Mo2CSi [P-6m2], (11-20) surface, 4.4 Å film / PET-MAD-S 1.6 (machine-learned potential) / γ$_{surf}$ 2.81 J/m^2
CdZn$_{4}$S$_{4}$Se (1 0 0) surface [No. 119], 3.9 Å thick / GGA-PBEsol / γ$_{surf}$ 0.39 J/m^2